interstitial Au in amorphous HfO2, charge -1, mean over cells' lowest sites / r²SCAN (remark: this method missed its lab check; a learned potential made the glass) / shortest interatomic distance from Au 2.54 angstrom
GaAs [F-43m], Ga-site Au at the As core of the vacancy-type Frank partial dislocation, Burgers vector 1/3⟨111⟩, line along ⟨110⟩, fault plane (111), lowest core structure found, one defect per 16.0 Å of line / r²SCAN / nearest-neighbour distance of Au in the bulk, charge state -1 2.49 angstrom / net charge on the gold atom from Löwdin population analysis, for the bulk defect with total charge -1 0.67 e / Hirshfeld moment on the Au atom in the bulk crystal (q = -1) 0.20 μ_B